Formula, Case, Method, Remark, Result
amorphous Ga2O3, "Ga atom (bonded to 4 O; 4.00 Å from the defect) at an O vacancy holding two H (charge 0; as two H on metals; the missing O was bonded to 3 Ga; nearest metals Ga at 1.8 Å, Ga at 1.9 Å, Ga at 2.0 Å, Ga at 2.8 Å and Ga at 3.2 Å)", HSE06 on r2SCAN geometries, such values missed their lab check; a learned potential made the glass, ⁷¹Ga C_Q 14.3 MHz
amorphous gallium zinc oxide with an atomic Ga:Zn ratio of 2:1, "Ga atom (bonded to 5 O; 3.05 Å from the defect) at interstitial H (charge -1; as a hydroxyl; nearest metals Ga at 2.4 Å, Ga at 2.6 Å, Ga at 2.8 Å, Ga at 2.9 Å and Ga at 3.1 Å)", LAK on r2SCAN geometries, such values missed their lab check; a learned potential made the glass; metals trap two of the electrons, ⁷¹Ga C_Q 18.4 MHz
amorphous gallium zinc oxide with an atomic Ga:Zn ratio of 5:1, "Ga atom (bonded to 4 O; 3.96 Å from the defect) at interstitial H (charge -1; as H on metal; nearest metals Ga at 1.7 Å, Zn at 1.7 Å, Ga at 3.0 Å, Ga at 3.1 Å and Ga at 3.2 Å)", DFT-r2SCAN, such values missed their lab check; a learned potential made the glass; usually not the lowest form at this charge; includes a lasting rearrangement of the glass, ⁷¹Ga C_Q 15.6 MHz; asymmetry parameter of the nuclear quadrupole interaction 0.86
amorphous In-Ga oxide (In:Ga = 1:5), "Ga atom (bonded to 4 O; 3.95 Å from the defect) at an O vacancy (charge +2; the missing O was bonded to 1 In and 2 Ga; nearest metals Ga at 1.7 Å, Ga at 2.3 Å, In at 2.5 Å, Ga at 3.0 Å and Ga at 3.2 Å)", LAK on r2SCAN geometries, such values missed their lab check; a learned potential made the glass, ⁷¹Ga C_Q 9.2 MHz